DFT results

compound & functional & result \\
\hline
the asymmetric 43.1° grain boundary (3 -15 5)/(13 -9 3) (Σ37) in fcc Cu & r²SCAN & V_exc per unit area 0.30 angstrom; min. Cu-Cu interatomic distance, d_min 2.28 angstrom \\
Ir-rich APB in CsCl-structure IrAl, boundary plane (1 0 0), APB vector 1/2[1 -1 1] & r²SCAN & excess volume per area (against the perfect crystal with as many atoms) 0.30 Å; min. Al-Al interatomic distance, d_min 2.99 angstrom; minimum Al-Ir distance 2.52 angstrom; min. Ir-Ir interatomic distance, d_min 2.89 angstrom \\